DFT results

DFT-r2SCAN predicts that a cristobalite-type phosphoryl nitride(010) slab (I212121, No. 24) has a specific surface energy of 1.26 J m⁻². VASP (PBEsol with hybrid band edges) predicts that Si–30% Ge alloy with boron doping of 10^18.65 cm⁻³, grown at 900 °C under a hydrogen partial pressure of 10^−1.5 bar and post-annealed at 725 °C has a log10 of the hole concentration in cm⁻³ of 18.65, an acceptor depth of 0.0213 eV and a μ − μ_sat of -0.251 eV. HSE06+D3 gives ordered AlSb0.5As0.5 (Pmc21, No. 26) an average volume per atom of 25.0 Å3/atom. DFT-PBE gives a LaRh3B2(10-11) slab (P6/mmm, No. 191) a specific surface energy of 1.39 J m⁻².